Na6Rb3Sb2AsO12 in I222; MACE-MPA-0 (machine-learned potential); ΔEf: -1.76 eV per atom
Sn3GaSc2 in I4_1/amd; LDA (remark: doubtful: it includes the strain energy of another functional's geometry); ΔEf: -0.52 eV per atom
WMo2Ge6 in Immm; HSE06 (remark: doubtful: it includes the strain energy of another functional's geometry); ΔEf: -0.10 eV per atom
SnGeBi4Se8 in Cm, sheet, 1-layer slab; rev-vdW-DF2; ΔEf: -0.31 eV per atom
Sn2PbK2Se4 in C2/m; LDA (remark: doubtful: it includes the strain energy of another functional's geometry); ΔEf: -0.68 eV per atom
Ga2STe2 in Imm2; r2SCAN+SOC (remark: doubtful: it includes the strain energy of another functional's geometry); ΔEf: -0.52 eV per atom
TiWO3 in C2/m; MS0 (remark: doubtful: it includes the strain energy of another functional's geometry); ΔEf: -2.19 eV per atom
BiYO2Se in Cmcm; r2SCAN; ΔEf: -2.21 eV per atom
CsRb3Tl2Cl10 in Pmm2; HSE06; ΔEf: -1.43 eV per atom
AuMgCa4 in F-43m; GAM (remark: doubtful: it includes the strain energy of another functional's geometry); ΔEf: -0.20 eV per atom
MoNi2Cu in P4/mmm; mBEEF (remark: doubtful: it includes the strain energy of another functional's geometry); ΔEf: 0.02 eV per atom
Sn5AlMn6Zr in P-6m2; LDA (remark: doubtful: it includes the strain energy of another functional's geometry); ΔEf: -0.08 eV per atom
YCuIn in P-62m; LDA (remark: doubtful: it includes the strain energy of another functional's geometry); ΔEf: -0.50 eV per atom
NiGeP3 in Cc; HSE06 (remark: doubtful: it includes the strain energy of another functional's geometry); ΔEf: -0.22 eV per atom
ScLa3O6 in Amm2; MACE-MPA-0 (machine-learned potential); ΔEf: -3.60 eV per atom
TiCuAl in P-6m2; r2SCAN+rVV10; ΔEf: -0.32 eV per atom